First-principles data

Crystal & Space group & System & Method & Remark & Result \\
\hline
LaSi2 & I41/amd & La on Si's site paired with one Si vacancy & PBEsol & the same calculation in r2SCAN missed its lab check on diffusion in compounds & effective formation energy (stoichiometric crystal at 300 °C) 4.58 eV \\
CaSi2 & R-3m & native Si interstitial & PBEsol & not checked against measurements & effective formation energy (stoichiometric crystal at 300 °C) 1.74 eV \\
Cu vacancy on Al-terminated C2/m CuAl(11-1) & - & outermost atoms shifted to the lowest minimum found at (1×1) periodicity, cell choice β = 125° & r2SCAN & not checked against measurements; another, rearranged cut of this plane is lower; this form of the face wouldn't be stable in equilibrium & effective formation energy (against the bulk, stoichiometric crystal at 300 °C) -0.28 eV \\
Si vacancy on the Ru/Si-terminated (211) surface of CsCl-type RuSi & - & ideal bulk termination & RPBE & not checked against measurements; this ideal face wouldn't be stable in equilibrium & effective formation energy (against the bulk, stoichiometric crystal at 300 °C) 1.78 eV \\
YSi & Cmcm & native Y interstitial & r2SCAN & not checked against measurements & effective formation energy (stoichiometric crystal at 300 °C) 6.56 eV \\
Nb vacancy on Al/Nb-terminated D022 Al3Nb(112) & - & ideal bulk termination & r2SCAN & not checked against measurements; uses lower magnetic states in which it wasn't relaxed & effective formation energy (against the bulk, stoichiometric crystal at 300 °C) 0.39 eV \\
the Al vacancy on Al/Au-terminated fluorite AuAl2(110) & - & ideal cut & PBEsol & not checked against measurements; this ideal face wouldn't be stable in equilibrium & effective formation energy (against the bulk, stoichiometric crystal at 300 °C) 0.72 eV \\
NiSi & Pnma & Ni–vacancy pair on the Si sublattice & r2SCAN & this method missed its lab check on diffusion in compounds; its lowest form is Ni vacancy plus 2 × Ni on Si's site; uses lower magnetic states in which it wasn't relaxed & effective formation energy (stoichiometric crystal at 300 °C) 3.30 eV \\
the Al adatom on La-terminated C15 Al2La(111) & - & ideal cut & PBEsol & not checked against measurements; another, rearranged cut of this plane is lower; this ideal face wouldn't be stable in equilibrium & effective formation energy (against the bulk, stoichiometric crystal at 300 °C) 1.09 eV \\
Al5W & P6_322 & Al monovacancy & PBEsol & the same calculation in r2SCAN missed its lab check on diffusion in compounds & effective formation energy (stoichiometric crystal at 300 °C) 1.43 eV \\
Zr4Al3 & P6/mmm & interstitial Al & r2SCAN & not checked against measurements & effective formation energy (stoichiometric crystal at 300 °C) 4.30 eV \\
surface Si vacancy on Si/Ti-terminated Ti5Si3(10-11) (Mn5Si3 structure) & - & unreconstructed surface, lowest-energy termination & PBEsol & not checked against measurements; uses lower magnetic states in which it wasn't relaxed & effective formation energy (against the bulk, stoichiometric crystal at 300 °C) 0.30 eV \\
Pt2Al3 & P-3m1 & Al monovacancy & PBEsol & the same calculation in r2SCAN missed its lab check on diffusion in compounds & effective formation energy (stoichiometric crystal at 300 °C) 1.83 eV \\
Al adatom on a D0_22-structured Al3Hf(101) slab terminated by Al atoms & - & unreconstructed surface, lowest-energy termination & PBEsol & not checked against measurements & effective formation energy (against the bulk, stoichiometric crystal at 300 °C) 0.88 eV \\
Zr2Si & I4/mcm & zirconium–silicon divacancy & PBEsol & the same calculation in r2SCAN missed its lab check on diffusion in compounds; its lowest form is 2 × Si vacancy plus Si on Zr's site & effective formation energy (stoichiometric crystal at 300 °C) 5.55 eV \\
adsorbed Al atom on I4/mmm Al4Ca(101) with Al termination & - & unreconstructed surface, lowest-energy termination & PBEsol & not checked against measurements; this ideal face wouldn't be stable in equilibrium & effective formation energy (against the bulk, stoichiometric crystal at 300 °C) -0.28 eV \\
single yttrium atom adsorbed on the Y-terminated (100) facet of Al2Y in the C15 structure & - & unreconstructed surface, lowest-energy termination & PBEsol & not checked against measurements; its lowest form is Y on Al's site plus Al adatom; this ideal face wouldn't be stable in equilibrium & effective formation energy (against the bulk, stoichiometric crystal at 300 °C) 0.45 eV \\
surface Al vacancy on Al/Ru-terminated Ru2Al3(110) (Os2Al3 structure) & - & ideal bulk termination & RPBE & not checked against measurements; its lowest form is Ru vacancy plus Ru on Al's site; this ideal face wouldn't be stable in equilibrium; uses lower magnetic states in which it wasn't relaxed & effective formation energy (against the bulk, stoichiometric crystal at 300 °C) 1.58 eV \\
Cu adatom on Al/Cu-terminated θ-CuAl2(101) & - & most stable of the surface-atom displacements tried in the original surface cell & r2SCAN & not checked against measurements; its lowest form is Cu on Al's site plus Al adatom; this form of the face wouldn't be stable in equilibrium & effective formation energy (against the bulk, stoichiometric crystal at 300 °C) 0.20 eV \\
Al adatom on Al-terminated L10 TiAl(001) & - & unreconstructed surface, lowest-energy termination & RPBE & not checked against measurements & effective formation energy (against the bulk, stoichiometric crystal at 300 °C) 0.49 eV \\
Ru monovacancy on the Al termination of CsCl-type RuAl(100) & - & unreconstructed surface, lowest-energy termination & RPBE & not checked against measurements; uses lower magnetic states in which it wasn't relaxed & effective formation energy (against the bulk, stoichiometric crystal at 300 °C) 1.36 eV \\
Si vacancy on the Hf/Si-terminated (110) surface of FeB-type HfSi & - & ideal bulk termination & RPBE & not checked against measurements; uses lower magnetic states in which it wasn't relaxed; another, rearranged cut of this plane is lower; this ideal face wouldn't be stable in equilibrium & effective formation energy (against the bulk, stoichiometric crystal at 300 °C) 2.08 eV \\
hafnium adatom on the C49 HfSi2(001) face terminated by both hafnium and silicon & - & ideal bulk termination & RPBE & not checked against measurements; its lowest form is Hf on Si's site plus Si adatom; uses lower magnetic states in which it wasn't relaxed; this ideal face wouldn't be stable in equilibrium & effective formation energy (against the bulk, stoichiometric crystal at 300 °C) 2.07 eV \\
single iridium atom adsorbed on the silicon-terminated (011) face of IrSi in the MnP structure & - & unreconstructed surface, lowest-energy termination & RPBE & not checked against measurements; the perfect crystal would probably distort at 0 K; the crystal distorts easily, so it may depend on the cell; may not be converged with the cell's size & effective formation energy (against the bulk, stoichiometric crystal at 300 °C) 1.01 eV \\